Simulation summary

Crystal & Case & Method & Remark & Mean Born dynamical charge of gallium in the a direction [e] & Mean Ga BEC along b [e] & Mean gallium Born dynamical charge along c [e] & Mean Born dynamical charge of titanium in the a direction [e] & Mean Ti BEC along b [e] & Mean titanium Born dynamical charge along c [e] \\
\hline
rutile TiO2 with 3 Ga for Ti and 1 interstitial Ga in 16 formula units & lowest arrangement found, stress-free, space group P1, the ideal rutile cell's axes a ≤ b & PBEsol on r²SCAN+rVV10 geometries & not checked against measurements; the rutile cell can't hold a distortion that may lower it & 4.06 & 3.70 & 3.77 & 5.16 & 5.22 & 6.73 \\